First-principles data

1. α-cristobalite SiO$_2$(101) with an F coverage of 4.9 nm⁻², ligand transfer F* + ZrCl4 → Cl* + ZrFCl3, which hands Cl to a top Si atom (originally bonded to 3 O and 1 F), 1.63 nm² cell: ωB97M-V//r2SCAN+rVV10 (remark: not checked against measurements) E$_{ads}$ of the reactant prior to reaction (more negative = stronger binding) -0.49 eV, reaction energy from the separated reactants to the separated products 0.28 eV, final-state energy before desorption, relative to the separated reactants -0.23 eV, E$_{des}$ of the gaseous product 0.52 eV
2. Si$_{0.5}$Ge$_{0.5}$(100)(2×1) with two Cl per dimer (one on each atom), etch step Cl2(g) → Cl (held as an anion, near the surface but with no covalent bond to it) + Cl (on a further Ge and a further Si), with the surface's Ge-Si parted (the first reaction of Cl2 near the Si-Ge back bond of (*Ge)2(*GeCl)SiCl), near the site: one Ge that starts bonded to Si at 2.38, Ge at 2.44, Ge at 2.44 and Ge at 2.45 Å, 1.22 nm² cell: RPBE//r2SCAN+rVV10 (remark: not checked against measurements; one random arrangement of the alloy) E$_{ads}$ = E(surface + reactant) − E(surface) − E(reactant) 0.10 eV, reaction energy ΔE$_r$ (product relative to isolated reactants) 0.70 eV
3. 2×2 adatom structure of clean Ge(111), reaction SnH4(g) → SnH3* + H* (dissociative adsorption; SnH3 goes to the Ge rest atom and H to the Ge adatom) at an adatom and the nearest rest atom (bare Ge and bare Ge), 1.66 nm² cell: HSE06-D3(BJ)//r2SCAN+rVV10 (remark: not checked against measurements) adsorption energy before reaction, E(adsorbed) − E(separated) -0.46 eV, ΔE$_{rxn}$ from the separated reactants to the product -1.52 eV
4. clean m-ZrO$_2$ (001) surface, etch step *ZrCl + HCl(g) → *ZrCl-Cl + H (on 1 O), where Cl is shared with Zr (HCl splitting its H-Cl bond; once the site has reacted with 1 HCl), 1.07 nm² cell: r2SCAN+rVV10 (remark: not checked against measurements; the surface is metastable, as it has a lower form) E$_{ads}$ = E(surface + reactant) − E(surface) − E(reactant) -0.52 eV, reaction energy ΔE$_r$ (product relative to isolated reactants) -1.21 eV, energy of the same dissociation from the separated reactants to its lowest product found, which may be bonded otherwise than in the equation -1.94 eV